Computed values

ZrMnAs2 [I-42d] by r2SCAN linear response, Monte Carlo → Néel temperature from linear-response theory 164 K
Pb2VTcO6 [P4/mbm] by r2SCAN linear response, Monte Carlo → Néel temperature from linear-response theory 557 K
tetragonal La2CoO4 [I4/mmm] by r2SCAN linear response, Monte Carlo → Néel temperature from linear-response theory 252 K [experiment: La2CoO4 (Cmce): Néel temperature 274.7 K (single crystal, neutron diffraction)]
MgNiTc2O6 [R32], transition: Néel by r2SCAN linear response, Monte Carlo → Néel temperature from linear-response theory 449 K
TiVO3 [R-3] by r2SCAN linear response, Monte Carlo → Néel temperature from linear-response theory 468 K
SrCrO2 [P4/mmm] by r2SCAN linear response, Monte Carlo → Néel temperature from linear-response theory 594 K
Ra2CoF6 [I4/mmm] by r2SCAN linear response, Monte Carlo → Néel temperature from linear-response theory 81 K
K2NiMnCl6 [P4/m], transition: Néel by PBE+U linear response, Monte Carlo → Néel temperature from linear-response theory 164 K
KFeF4 [Cmcm] by r2SCAN linear response, Monte Carlo → Néel temperature from linear-response theory 193 K [experiment: Néel temperature 137 K]
NaFeCrO5 [C2/c], transition: Néel by r2SCAN linear response, Monte Carlo → Néel temperature from linear-response theory 333 K
CsFeO2 [P212121] by r2SCAN linear response, Monte Carlo → Néel temperature from linear-response theory 1056 K
CoFeF6 [P2/m] by r2SCAN linear response, Monte Carlo → Néel temperature from linear-response theory 579 K
AcCuO3 [Pm-3m] by r2SCAN linear response, Monte Carlo → Néel temperature from linear-response theory 549 K
CsYMnS3 [Cmcm] by r2SCAN linear response, Monte Carlo → Néel temperature from linear-response theory 105 K
Cs2TcI5 [P4/mmm], transition: Néel by r2SCAN linear response, Monte Carlo → Néel temperature from linear-response theory 139 K
CrO [P42/mmc], transition: Néel by r2SCAN linear response, Monte Carlo → Néel temperature from linear-response theory 366 K
Li2PbOs2O7 [I4/mmm] by r2SCAN linear response, Monte Carlo → Néel temperature from linear-response theory 574 K
TiTeI [R3m] by r2SCAN linear response, Monte Carlo → Néel temperature from linear-response theory 33 K